Within r2SCAN, a neutral missing aluminum atom in L21 Co2ZrAl (Al-rich) (remark: ends as Co on Al's site beside a vacancy of Co) is found to have a formation enthalpy of 2.96 eV. Within r2SCAN with HSE06 band edges, an antimony-on-magnesium antisite defect in trigonal Mg4Sb2O9 (P-3c1) (site 4d at 1/3 2/3 0.02) (remark: further charges may be stable) is found to have a zero-phonon line (ZPL) for hole capture at q = +1 of 2.85 eV, an E_rel (h⁺ capture at q = +1) of 0.91 eV, a mean phonon energy E_ph for capture of a hole by the +1 charge state of 69 meV, a Huang–Rhys factor S (lower bound, hole capture, q = +1) of 13.1, a classical hole capture barrier from the configuration coordinate diagram (initial charge +1) of 1.03 eV and a PL peak position for radiative hole capture by the +1 charge state of 1.94 eV.